Simulation summary

Calculations on interstitial oxygen adjacent to a zirconium substitutional on silicon in α-quartz SiO2 [P3_221] (charge +1, spin 1/2, about C1 symmetry, nucleus: Si with 4 O at 1.60 to 1.64 Å, 3.52 Å from the atom with the most spin) with PBEsol on HSE06 geometries (remark: the isotropic part lacks core polarization) yield an isotropic ²⁹Si hyperfine coupling a of -0.20 MHz and an axial ²⁹Si hyperfine coupling b (A∥ = a + 2b) of -0.31 MHz.

Calculations on sulfur at a substitutional site adjacent to gold at a substitutional site in Si (charge 0, spin 1/2, about Cs symmetry, nucleus: Si with 4 Si at 2.36 to 2.37 Å, 5.91 Å from the atom with the most spin, mean of 2 alike) with r²SCAN on HSE06 geometries (remark: the isotropic part lacks core polarization) yield an isotropic ²⁹Si hyperfine coupling a of -36.5 MHz and an axial ²⁹Si hyperfine coupling b (A∥ = a + 2b) of -4.48 MHz.

Calculations on a chromium substitutional on silicon in sinoite (Si2N2O) (charge -1, spin 3/2, about C1 symmetry, nucleus: Si with 1 O at 1.63 Å and 3 N at 1.68 to 1.73 Å, 3.08 Å from the atom with the most spin) with DD-PBE0 on HSE06 geometries (remark: the isotropic part lacks core polarization) yield an isotropic ²⁹Si hyperfine coupling a of -5.71 MHz and an axial ²⁹Si hyperfine coupling b (A∥ = a + 2b) of -0.78 MHz.

With DFT-HSE06, we obtain for a phosphorus substitutional on silicon adjacent to a chlorine substitutional on carbon in 4H-SiC (4H polytype, charge +1, spin 1/2, on the hexagonal site of C and the hexagonal site of Si, about Cs symmetry, nucleus: Si with 4 C at 1.89 to 1.90 Å, 2.65 Å from the atom with the most spin) (remark: the isotropic part lacks core polarization) an isotropic ²⁹Si hyperfine coupling a of -0.42 MHz and an axial ²⁹Si hyperfine coupling b (A∥ = a + 2b) of -1.43 MHz.